[r²SCAN] rubidium hexafluorohafnate (Rb2HfF6) (C2/m, monoclinic): crystallographic density Dx = 4.38 g/cm³, crystal binding energy relative to isolated atoms = 5.13 eV atom⁻¹